Calculated properties

Ga3N2P (#146), Ga-site Mn (next to 3 N and 1 P), 1 in 24 by MS-B86bl → theoretical largest energy gap near the Fermi level 0.263 eV, theoretical occupied-unoccupied gap 0.263 eV
ScOsGe(10-10) slab (#189), 6.0 Å film by DFT (PBEsol) → density of states N(E) averaged over approximately EF ± 0.2 eV 0.905 states/eV per atom